Task: estimate the rev-vdW-DF2//r²SCAN+rVV10 result for the reaction Hf* + 4 F* + 3 HNMe2(g) → Hf vacancy + HfF(NMe2)3(g) + 3 HF(g) at a top Hf atom (originally bonded to 6 F) on HfF$_{4}$(100) surface (1.52 nm² surface cell) (remark: r2SCAN+rVV10 missed its lab check on which materials etch).
Answer: overall reaction energy per atom removed 6.00 eV

Task: estimate the rev-vdW-DF2//r²SCAN+rVV10 result for the reaction Al* + 3 HCl(g) + NH3(g) → Al vacancy holding 3 H + AlCl3(NH3)(g) at a top Al atom (originally bonded to 3 O) on uncovered amorphous Al$_{2}$O$_{3}$ surface (1.11 nm² surface cell) (remark: not checked against measurements; one patch of a glass that a learned potential made).
Answer: overall reaction energy per atom removed -3.47 eV

Q: What does r²SCAN+rVV10 give for the etch reaction MnCl2(s) + TMEDA(g) → MnCl2(TMEDA)(g) (TMEDA = tetramethylethylenediamine) of MnCl$_{2}$ bulk in R-3m?
A: The overall reaction energy per atom removed is 0.21 eV.

Q: What does RPBE//r²SCAN+rVV10 give for the reaction Zr* + 4 F* + SiBr4(g) → Zr vacancy + ZrF3Br(g) + SiFBr3(g) at a top Zr atom (originally bonded to 6 F) on β-phase ZrF$_{4}$($\bar{1}$11) (1.80 nm² surface cell) (remark: r2SCAN+rVV10 missed its lab check on which materials etch)?
A: The overall reaction energy per atom removed is 0.30 eV.

Task: estimate the r²SCAN+rVV10 result for the reaction Hf* + 4 F* + 4 HNMe2(g) → Hf vacancy + Hf(NMe2)4(g) + 4 HF(g) at a top Hf atom (originally bonded to 5 F and 1 O) on amorphous HfO2 with 6.7 F per nm² (1.19 nm² cell) (remark: this method missed its lab check on which materials etch; one patch of a glass that a learned potential made; the surface is metastable, as it has a lower form).
Answer: overall reaction energy per atom removed 9.09 eV

Q: What does HSE06-D3(BJ)//r²SCAN+rVV10 give for the etch reaction AlF3(s) + 2 HBr(g) → AlFBr2(g) + 2 HF(g) of AlF$_{3}$ bulk in R-3c (remark: only r2SCAN+rVV10 has a lab check's verdict)?
A: The overall reaction energy per atom removed is 3.41 eV.

Task: estimate the HSE06-D3(BJ)//r²SCAN+rVV10 result for the reaction Sc* + 3 F* + 2 Ga(NMe2)3(g) → Sc vacancy + ScF(NMe2)2(g) + 2 GaF(NMe2)2(g) at a top Sc atom (originally bonded to 5 F) on five-coordinate site of ScF$_{3}$(100) (1.62 nm² surface cell) (remark: r2SCAN+rVV10 missed its lab check on which materials etch; the vacancy's form may be peculiar to r2SCAN+rVV10).
Answer: overall reaction energy per atom removed 6.95 eV

Task: estimate the rev-vdW-DF2//r²SCAN+rVV10 result for the etch reaction SrF2(s) + CH4(g) → SrF(CH3)(g) + HF(g) of SrF$_{2}$ bulk in Fm-3m (remark: only r2SCAN+rVV10 has a lab check's verdict).
Answer: overall reaction energy per atom removed 6.90 eV

Q: What does RPBE//r²SCAN+rVV10 give for the reaction Al* + 3 F* + SiI4(g) → Al vacancy + AlF2I(g) + SiFI3(g) at a top Al atom (originally bonded to 4 F and 2 O) on amorphous AlOF (in a rebuilt form of the surface, 1.39 nm² cell) (remark: r2SCAN+rVV10 missed its lab check on which materials etch; one site of one small amorphous model)?
A: The overall reaction energy per atom removed is 2.83 eV.

Q: What does RPBE//r²SCAN+rVV10 give for the reaction Hf* + 4 F* + SiCl4(g) → Hf vacancy + HfF3Cl(g) + SiFCl3(g) at a top Hf atom (originally bonded to 6 F) on non-crystalline HfOF$_{2}$ (1.39 nm² surface cell) (remark: r2SCAN+rVV10 missed its lab check on which materials etch; one site of one small amorphous model)?
A: The overall reaction energy per atom removed is 0.51 eV.

Task: estimate the rev-vdW-DF2//r²SCAN+rVV10 result for the reaction Ni* + 2 Cl* + 2 HBr(g) → Ni vacancy + NiBr2(g) + 2 HCl(g) at a top Ni atom (originally bonded to 5 Cl) on NiCl2(10-14) (1.44 nm² cell) (remark: r2SCAN+rVV10 missed its lab check on which materials etch).
Answer: overall reaction energy per atom removed 2.43 eV

Q: What does ωB97M-V//r²SCAN+rVV10 give for the reaction Zn* + 2 F* + 2 H2(g) → Zn vacancy + ZnH2(g) + 2 HF(g) at a top Zn atom (originally bonded to 5 F) on ZnF$_{2}$(110) surface (1.65 nm² surface cell) (remark: r2SCAN+rVV10 missed its lab check on which materials etch)?
A: The overall reaction energy per atom removed is 4.71 eV.